Computed values

crystal & space group & experiment & method & remark & formation energy [eV per atom] \\
\hline
Cd1 Zr1 & P4/nmm, No. 129 & - & HSE06 hybrid DFT & doubtful: it includes the strain energy of another functional's geometry & -0.13 \\
Cd3 Hg1 O6 Zn2 & C2/m, No. 12 & - & GGA-PBEsol & - & -0.99 \\
thallous thiocarbonate (Tl2CS3) & C2/c, No. 15 & Tl2CS3 (phase not stated): formation enthalpy -87.9 kJ/mol, or -0.152 eV/atom (298 K) & GGA-PBEsol & - & -0.06 \\
V6WO12 & R-3 & - & HSE06 hybrid DFT & doubtful: it includes the strain energy of another functional's geometry & -2.60 \\
Ca1 Cl1 Cs2 I3 & Immm, No. 71 & - & SevenNet-l3i5 (machine-learned potential) & - & -1.85 \\
Ga5Al3Sb8 & Cm & - & PET-MAD-S 1.6 (machine-learned potential) & - & -0.24 \\
Br1 Cl2 Rb1 Sr1 & P4/mbm, No. 127 & - & GGA-PBEsol & - & -2.25 \\
In4 Ir1 La1 & Pmma, No. 51 & - & PET-OMAD-S (machine-learned potential) & - & -0.44 \\
potassium hafnium fluoride (K2HfF6) & P-62m, No. 189 & - & r2SCAN meta-GGA & - & -3.71 \\
Y2ScIrGa3Sn2 & Amm2 & - & r2SCAN meta-GGA & - & -0.77 \\
ordered LiBa0.5Sr0.5Bi & P-3m1, No. 164 & - & DFT-LDA & doubtful: it includes the strain energy of another functional's geometry & -0.95 \\
ordered ZrNbTa2Si1.5Ge0.5 & I4mm, No. 107 & - & r2SCAN meta-GGA & - & -0.61 \\
ordered La2Ni3PtSi0.5Ge3.5 & I-42m, No. 121 & - & r2SCAN+rVV10 & - & -0.81 \\
ordered BiSb3Te4.5S1.5 & Pm, No. 6 & - & MACE-MPA-0 (machine-learned potential) & - & -0.17 \\
Ta3V8Au & P3m1 & - & DFT-LDA & doubtful: it includes the strain energy of another functional's geometry & -0.03 \\
ordered CsHgBrI0.5Cl1.5 & Pm, No. 6 & - & GGA-PBEsol & - & -1.17 \\
Sc5IrPt4 & P4/mmm & - & vdW-DF-cx & doubtful: it includes the strain energy of another functional's geometry & -1.23 \\
Au1 Cu1 In6 La6 Pt4 & P-62m, No. 189 & - & GGA-PBEsol & - & -0.86 \\
In3 O6 Sn1 Ti2 & C2/m, No. 12 & - & r2SCAN meta-GGA & - & -1.63 \\
Ti2Ru4Ni2Al3Si & I4mm & - & BEEF-vdW & doubtful: it includes the strain energy of another functional's geometry & -0.67 \\
Sc2Se & P63/mmc & - & r2SCAN meta-GGA & - & -1.13 \\
ordered Ba0.5Sr1.5GeAs2 & P21, No. 4 & - & PET-OMAD-S (machine-learned potential) & - & -0.87 \\
InGa2N2As & Imm2 & - & HSE06 hybrid DFT & doubtful: it includes the strain energy of another functional's geometry & -0.09 \\
ordered W0.1Mo0.9 & P4/mmm, No. 123 & - & r2SCAN meta-GGA & - & 0.00 \\